Calculated properties

isolated system of one neutral selenium atom and one neutral palladium atom, lowest state found, E(AB) − E(A) − E(B) by scalar-relativistic r²SCAN (remark: not checked against measurements) → interaction potential at an internuclear distance of 0.3 Å 9602.2 eV, interaction potential at an internuclear distance of 0.4 Å 4528.4 eV, interaction potential at an internuclear distance of 0.45 Å 3237.2 eV, interaction potential at an internuclear distance of 0.5 Å 2300.3 eV, interaction potential at an internuclear distance of 0.6 Å 1247.0 eV, interaction potential at an internuclear distance of 0.7 Å 735.7 eV